Within HSE06, Rb<sub>2</sub>K<sub>2</sub>OI<sub>2</sub> (#139) is found to have a theoretical least direct gap of 2.44 eV, a theoretical band gap with spin-orbit coupling of 2.43 eV and a theoretical least direct gap with spin-orbit coupling of 2.43 eV. Y<sub>2</sub>Ru<sub>2</sub>O<sub>7</sub> pyrochlore was studied in GW (G0W0 from HSE06), where its theoretical least direct gap equals 1.91 eV, its quasiparticle weight at valence top equals 0.75 and its quasiparticle weight at conduction bottom equals 0.76. Within HSE06, AgCrZrS4 (P2) is found to have a theoretical least direct gap of 1.84 eV. KNa<sub>3</sub>Pa<sub>4</sub>O<sub>12</sub> (#204) was studied in HSE06, where its theoretical least direct gap equals 5.21 eV, its theoretical band gap with spin-orbit coupling equals 4.38 eV and its theoretical least direct gap with spin-orbit coupling equals 4.52 eV. C10H8N4O14SYb2 (C2/c) was studied in r2SCAN+rVV10, where its theoretical least direct gap equals 0.85 eV and its theoretical band gap with spin-orbit coupling equals 0.82 eV. Within HSE06, FrNaPo (#129) is found to have a theoretical least direct gap of 1.86 eV, a theoretical band gap with spin-orbit coupling of 0.97 eV and a theoretical least direct gap with spin-orbit coupling of 1.12 eV. Within HSE06, LiCd4Ge5O14(OH) (P-1) is found to have a theoretical least direct gap of 3.73 eV and a theoretical band gap with spin-orbit coupling of 3.67 eV. CuAuTeSe<sub>3</sub> (#11) was studied in HSE06, where its theoretical least direct gap equals 0.96 eV, its theoretical band gap with spin-orbit coupling equals 0.37 eV and its theoretical least direct gap with spin-orbit coupling equals 0.93 eV. SrCaSi (#189) was studied in HSE06, where its theoretical least direct gap equals 0.24 eV, its theoretical band gap with spin-orbit coupling equals 0.24 eV and its theoretical least direct gap with spin-orbit coupling equals 0.24 eV. Within HSE06, CdVO<sub>3</sub>Cl (#62) is found to have a theoretical least direct gap of 4.20 eV and a theoretical band gap with spin-orbit coupling of 4.04 eV. Zn(H<sub>2</sub>PO<sub>4</sub>)<sub>2</sub>·2H<sub>2</sub>O (#14) was studied in r2SCAN+rVV10, where its theoretical least direct gap equals 5.65 eV. Within HSE06, KHfS3 (C2/c) is found to have a theoretical least direct gap of 2.67 eV, a theoretical band gap with spin-orbit coupling of 2.63 eV and a theoretical least direct gap with spin-orbit coupling of 2.67 eV. Within r2SCAN+U, elpasolite Cs<sub>2</sub>KFeF<sub>6</sub> is found to have a theoretical least direct gap of 4.90 eV. Within HSE06, C<sub>7</sub>H<sub>2</sub>NBr<sub>3</sub> (#11) is found to have a theoretical least direct gap of 4.07 eV and a theoretical band gap with spin-orbit coupling of 3.96 eV. Within HSE06, C<sub>26</sub>H<sub>20</sub>N<sub>2</sub> (#5) is found to have a theoretical least direct gap of 2.53 eV and a theoretical band gap with spin-orbit coupling of 2.53 eV. CsLiHgTe<sub>2</sub> (#119) was studied in HSE06, where its theoretical least direct gap equals 1.50 eV, its theoretical band gap with spin-orbit coupling equals 1.24 eV and its theoretical least direct gap with spin-orbit coupling equals 1.24 eV.